tetragonal HfZr2N3 in #139
functional: PBEsol
enthalpy of formation: -2.0 eV per atom

hexagonal Ti2PBr in #187
functional: PBE
enthalpy of formation: -0.8 eV per atom

TaNbAs4 in Cm
functional: PBEsol
bulk modulus B: 143 GPa

tetragonal TaNb2C3 in #139, neutral carbon on the niobium site, 30-atom cell, μ_i = μ_i(pure element)
functional: PET-OMAD-S (machine-learned potential)
formation enthalpy: 8.0 eV

Ru in Fm-3m, (110) surface, 6.7 Å film
functional: PBEsol
remark: doubtful: it includes the strain energy of another functional's geometry
surface energy per unit area: 3.2 J m-2

tetragonal HfTi2N3 in #139
functional: PBE
enthalpy of formation: -1.7 eV per atom

Ga2TeSe, neutral selenium vacancy in a sheet, supercell of 36 atoms
functional: PBE+D3(BJ)
remark: doubtful
electron affinity (EA): 4.3 eV

(010)-oriented orthorhombic MgCd2Te3 surface in #44, 6.9 Å slab
functional: r2SCAN+rVV10
valence band maximum below the vacuum level: 5.8 eV

(110)-oriented orthorhombic ScTaFe surface in #69, 6.8 Å slab
functional: PBE
remark: doubtful
calculated bandgap energy: 0.0 eV

orthorhombic MoVS4 in #51, freestanding sheet, N = 2 layers
functional: optB88-vdW
workfunction: 6.2 eV

tetragonal FePtNi6 in #123, cobalt at the platinum position, 1/4 substitution
functional: PBEsol
a-axis length: 3.534 Å
lattice parameter c: 7.037 Å
mean distance between the dopant and its 12 nearest neighbours: 2.478 Å
relative change in volume per atom: -1.306 %

(100)-oriented monoclinic TiTaSi4 surface in #12, 20.4 Å slab
functional: PBEsol
workfunction: 4.4 eV

(010)-oriented alpha-SnS surface, 6.0 Å slab
functional: PBE+rVV10L
remark: doubtful: it includes the strain energy of another functional's geometry
surface energy per unit area: 0.6 J m-2

triclinic NbWMo2S8 in #1, neutral hydrogen interstitial, 24-atom cell, μ_i = μ_i(pure element)
functional: PBE+D3(BJ)
formation enthalpy: -0.2 eV

orthorhombic CoNi2Al2 in #44
functional: EAM (force field)
remark: doubtful: it relaxed to a cell whose proportions differ from the given one's by over 8%
lowest zone-centre optic mode frequency (negative when imaginary): 151.8 1/cm

(010)-oriented orthorhombic CoNiGeSi surface in #31, 10.6 Å slab
functional: PBE
workfunction: 4.7 eV

trigonal RuAl2 in #164
functional: PBEsol
density of states within about 0.2 eV of the Fermi energy: 0.600 states/eV per atom

monoclinic Na2Mg2SbP in #8
functional: MACE-MPA-0 (machine-learned potential)
shear modulus (VRH average): 12.12 GPa
VRH Young's modulus: 31.60 GPa
highest Gamma-point phonon wavenumber of the calculated cell: 364.7 1/cm
mixing enthalpy with respect to P63mc NaMgP and P63mc NaMgSb: 21.44 meV/atom
Poisson's ratio ν_H in the Hill approximation: 0.304
polycrystalline longitudinal sound velocity: 4.285 km s⁻¹

YNi, (001)-oriented film, ca. 11 Å thick
functional: PBEsol
density of states within about 0.2 eV of the Fermi energy: 0.634 states/eV per atom

(10-10)-oriented hexagonal GaN surface, 8.4 Å slab
functional: LDA
valence band maximum below the vacuum level: 6.0 eV
expt.: GaN (P63mc): ionisation energy 7.5 eV (p-type; sum of electron affinity and band gap)

trigonal Zn3HgS2Te2 in #156
functional: SevenNet-0 (machine-learned potential)
remark: doubtful: the cell and its end members may not have kept one structure
mixing enthalpy with respect to P3m1 Zn2STe and P3m1 Hg2STe: 6.654 meV/atom

(010)-oriented orthorhombic CoNiB surface in #46, 4.9 Å slab
functional: PBEsol
workfunction: 4.4 eV

Na2ZnGeO4 in C2/m
functional: AM05+U
calculated bandgap energy: 2.0 eV

(11-20)-oriented rhombohedral MgCdSe2 surface in #166, 5.9 Å slab
functional: PBE
remark: doubtful: it includes the strain energy of another functional's geometry
surface energy per unit area: 0.8 J m-2

Pb2ZrTiO6 in I4mm, N substituting for O (site 1 of 3), 8.33% N
functional: PBEsol
net μ_spin per cell: 0.998 Bohr magnetons
max. atomic spin moment m_s: 0.427 Bohr magnetons

(001)-oriented tetragonal TiNbN2 surface in #141, 6.4 Å slab
functional: optB86b-vdW
remark: doubtful
workfunction: 3.1 eV

trigonal MoSeTe in #164, freestanding sheet, N = 3 layers
functional: PBE+D3(BJ)
remark: doubtful
electron affinity (EA): 4.4 eV

WMoS2Se2 in P-6m2, neutral Mo-on-Se antisite, 24-atom cell
functional: LDA
net μ_spin per cell: 2 Bohr magnetons
max. atomic spin moment m_s: 1.572 Bohr magnetons

Sc2O3 in R-3c
functional: r2SCAN+rVV10
calculated largest gap near E_F: 4.796 eV
calculated energy separation between the highest filled and lowest empty states: 4.796 eV
expt.: Sc2O3 (Ia-3): band gap 6.0 eV (approximate)

(11-20)-oriented trigonal CuInTe2 surface in #156, 4.4 Å slab
functional: RPBE
remark: doubtful: it includes the strain energy of another functional's geometry
surface energy per unit area: 0.1 J m-2

tetragonal GaAl4As5 in #82
functional: PBEsol
polycrystalline longitudinal sound velocity: 5.596 km s⁻¹
v_t (polycrystal): 3.153 km s⁻¹
Debye temperature from elastic constants: 367.3 K

Ti in Fm-3m
functional: PBEsol
density of states within about 0.2 eV of the Fermi energy: 1.647 states/eV per atom
avg. Fermi velocity v_F: 3.559 10⁵ m/s